Calculated properties

gas-phase reaction Zn(NHMe)2 → ZnH(NHMe) + HN=CH2
functional: PBE0-D3(BJ)
remark: not checked against measurements
heat of reaction at 298 K (ΔH, negative if exothermic): 119.8 kJ mol⁻¹
reaction entropy change at 298 K, 1 bar: 153 J/(mol K)